Computed values

- monoclinic SrCoRuO<sub>5</sub> (#15): r2SCAN meta-GGA largest atomic moment 2.57 μB, magnetisation 0.11 T
- monoclinic Sc<sub>2</sub>V<sub>2</sub>C<sub>3</sub> (#12): r2SCAN+Gutzwiller mass enhancement by the Gutzwiller approximation 1.05, root-mean-square local moment along one axis by the Gutzwiller approximation, on the most magnetic site 1.66 μB
- orthorhombic ZrAsTe (#71): r2SCAN meta-GGA net magnetic moment 0.00 μB per atom
- orthorhombic CaNi<sub>2</sub>O<sub>4</sub> (#63): r2SCAN meta-GGA density 5.35 g/cm³, energy above competing phases 48 meV/atom, cohesive energy 4.93 eV/atom, states at Fermi level 0.18 per eV per atom